MS-B86bl predicts that the point defect V(C)^{0} (site 3 of 3) in Zr2CN (#156) (36-atom supercell, referenced to the pure elements) (remark: doubtful: it includes the strain energy of another functional's geometry) has a formation energy E_f of 1.3 eV.
r2SCAN gives a neutral Te vacancy (site 3 of 3) in Cd5HgSe3Te3 (P3m1) (36-atom cell, from the pure elements) (remark: doubtful: two programs disagree under PBEsol) a formation energy E_f of 2.8 eV.
PBEsol predicts that the point defect V(Zr)^{0} in Sc2ZrAl6 (#191) (54-atom supercell, referenced to the pure elements) has a formation energy E_f of 2.6 eV.
MACE-MPA-0 (machine-learned potential) gives the point defect Y(i)^{0} in CaY2Te3 (#164) (24-atom supercell, referenced to the pure elements) a formation energy E_f of 4.2 eV.
MACE-MPA-0 (machine-learned potential) predicts that the point defect Pt(i)^{0} in Zr4IrPt (#124) (24-atom supercell, referenced to the pure elements) has a formation energy E_f of 0.4 eV.
PBEsol gives a neutral Ti-on-Al antisite in Ti2TaRu4Al (R3m) (32-atom cell, from the pure elements) a formation energy E_f of 0.6 eV.
r2SCAN gives the point defect V(Cr)^{0} in NbCr (#221) (32-atom host supercell, Cr-rich regime) a formation energy E_f of 1.7 eV.
r2SCAN gives a neutral Ca vacancy in Ca2MgPt4Ge3 (C222) (30-atom cell, from the pure elements) a formation energy E_f of 3.3 eV.
HSE06 gives the point defect H(i)^{0} in LiScAs2O7 (#5) (33-atom supercell, referenced to the pure elements) a formation energy E_f of 1.2 eV.
r2SCAN gives the point defect Ga(In)^{0} in InGaB2N4 (#121) (72-atom supercell, referenced to the pure elements) a formation energy E_f of -2.3 eV.
r2SCAN gives the point defect B(P)^{0} (site 1 of 6) in AlB7P6As2 (#156) (48-atom supercell, referenced to the pure elements) a formation energy E_f of 2.3 eV.
PET-OMat-S (machine-learned potential) predicts that the point defect Y(Sn)^{0} in YPd5Sn (#123) (28-atom supercell, referenced to the pure elements) has a formation energy E_f of 0.3 eV.
PET-OMat-S+D3(BJ) (machine-learned potential) gives the point defect V(Zn)^{0} (site 2 of 3) in Mg2Zn5Te7 (#44) (28-atom supercell, referenced to the pure elements) a formation energy E_f of 2.1 eV.
HSE06 gives the point defect V(In)^{0} (12-fold site) in BaPt4In6 (#187) (33-atom supercell, referenced to the pure elements) (remark: doubtful: it includes the strain energy of another functional's geometry) a formation energy E_f of 1.8 eV.
PBEsol predicts that a neutral P-on-Ag antisite in a sheet of Ag2CdP2S6 (33-atom cell, from the pure elements) has a formation energy E_f of 2.1 eV.
PBEsol predicts that the point defect V(Ru)^{0} in CaRuB (#129) (24-atom supercell, referenced to the pure elements) has a formation energy E_f of 2.9 eV.